antimony(III) bromide (C2/m); PBE+D3(BJ); Sb–neighbour distance averaged over the 6 closest atoms 2.826 Å
ordered CdAs<sub>1.5</sub>P<sub>0.5</sub> (C2); PBEsol; cell volume per atom 23.9 A^3/atom
Al4AsP3 (P-43m); PBEsol; empirical Vickers hardness estimate 6.655 GPa; v<sub>L</sub> (polycrystal) 7.218 km/s; isotropic aggregate V<sub>S</sub> 4.023 km/s; Debye characteristic temperature from elastic data 483.2 K
Ni<sub>2</sub>In<sub>3</sub>, thin (0001)-oriented layer, ca. 10 Å thick, outermost indium exchanged for gallium; PBEsol; workfunction 4.61 eV
SrCuP (P6<sub>3</sub>/mmc); PBEsol; DOS within ~0.4 eV of E<sub>F</sub> 0.162 states/eV per atom
SnSi<sub>2</sub>Ge<sub>3</sub>(010) (Imm2), H-terminated 12.1 Å slab; PBEsol; EA 3.63 eV
2H-tungsten(IV) telluride (P6<sub>3</sub>/mmc), nanosheet, 1-layer slab; LDA; EA 3.79 eV
Cd9ZnHg2S12 (Cm); r2SCAN; average electron effective mass 0.14 mₑ
PbSnSSe (R3m), neutral antisite tin on the sulfur sublattice, 28 atoms per supercell, pure elements as reference; PET-MAD-S 1.6 (machine-learned potential); defect formation energy 2.30 eV
ordered BiSbSe<sub>1.5</sub>Te<sub>1.5</sub> (C2/m); PBE+D3(BJ); a-axis lattice constant 19.49 Å; b-axis lattice constant 4.209 Å; c lattice constant 7.294 Å; density 7.165 g/cc; mean nearest-neighbour distance 2.901 Å; β angle of the conventional unit cell 97.06 deg
manganese aluminum (Pm-3m); PBEsol; a-axis lattice constant 2.914 Å; vs observed: a = 2.98 Å (CsCl type)
yttrium(III) fluoride(10-10) (P-3m1), thickness t = 17.0 Å; PBEsol; mean nearest-neighbour distance 2.215 Å; separation of the film's two opposite outermost atomic planes 15.77 Å; min. internuclear distance 2.157 Å